r2SCAN+rVV10 predicts that the (010) surface of TaNbO5 in Cm has a specific surface energy of 1.05 J/m2. r2SCAN+rVV10 predicts that the (102) facet of Li3Ni2ZnAs3 in No. 38 (without spin polarization) has a specific surface energy of 0.91 J/m2. r2SCAN+rVV10 gives the (100) facet of ordered CdTe0.75S0.25 in No. 25 a specific surface energy of 0.39 J/m2. GGA-PBEsol predicts that the (10-12) facet of Ca2Y3Ge3 in No. 193 has a specific surface energy of 0.92 J/m2. r2SCAN+rVV10 predicts that the (100) facet of BiCoS in No. 198 (without spin polarization) has a specific surface energy of 1.04 J/m2. r2SCAN+D4 predicts that the (01-13) facet of AgTe in No. 164 has a specific surface energy of 0.07 J/m2. r2SCAN+rVV10 predicts that the (112) facet of chalcopyrite-type zinc tin phosphide (remark: may be polar) has a specific surface energy of 1.15 J/m2. r2SCAN+rVV10 gives the (111) facet of VGaAl2 in No. 119 a specific surface energy of 2.00 J/m2. r2SCAN+rVV10 predicts that the (310) facet of Ga2Te3 (gallium(III) telluride) in No. 20 has a specific surface energy of 0.40 J/m2. r²SCAN gives the (010) facet of monoclinic cobalt diantimonide (without spin polarization) a specific surface energy of 1.02 J/m2. r²SCAN gives the (100) facet of ordered Zr0.25Ti0.75N in No. 221 a specific surface energy of 1.45 J/m2. r²SCAN gives the (001) facet of Ni5Te3 in No. 59 (without spin polarization) a specific surface energy of 0.41 J/m2.